DFT results

formula & space group & functional & remark & result \\
\hline
orthorhombic FeI2Br & Imm2 & HSE06 & - & theoretical min. direct gap 1.70 eV; theoretical band gap including spin-orbit coupling 1.42 eV \\
monoclinic Cs2NaAsO4 & P21/m & HSE06 & - & theoretical min. direct gap 5.64 eV; theoretical band gap including spin-orbit coupling 5.62 eV \\
C4H14Br4N2Sn & P21/c & HSE06 & - & theoretical min. direct gap 3.87 eV; theoretical band gap including spin-orbit coupling 3.73 eV; theoretical minimum direct band gap with spin-orbit coupling 3.84 eV \\
hexagonal Sr2Mg2GeSi & P-6m2 & HSE06 & - & theoretical min. direct gap 0.71 eV; theoretical band gap including spin-orbit coupling 0.27 eV \\
orthorhombic BaAgPuS3 & Cmcm & HSE06 & - & theoretical min. direct gap 1.83 eV \\
rhombohedral Rb3(CO3)F & R-3c & HSE06 & - & theoretical min. direct gap 5.39 eV; theoretical band gap including spin-orbit coupling 5.40 eV \\
monoclinic Na3Ni2FeO6 & C2/m & HSE06 & - & theoretical min. direct gap 2.22 eV \\
trigonal Sr3Ga2ZrO8 & P-3m1 & HSE06 & - & theoretical min. direct gap 5.16 eV; theoretical band gap including spin-orbit coupling 5.12 eV \\
monoclinic K3PrTb2O6 & C2/m & HSE06 & 4f levels left out & theoretical min. direct gap 5.38 eV \\
monoclinic AgCd2WO6 & C2/m & HSE06 & - & theoretical min. direct gap 2.01 eV; theoretical band gap including spin-orbit coupling 1.87 eV \\
Ni2Mn3Fe(PO4)6 & P1 & HSE06 & - & theoretical min. direct gap 2.12 eV \\
trigonal Cs3BaPb2Br9 & P-3m1 & HSE06 & - & theoretical min. direct gap 3.66 eV; theoretical band gap including spin-orbit coupling 2.72 eV; theoretical minimum direct band gap with spin-orbit coupling 2.72 eV \\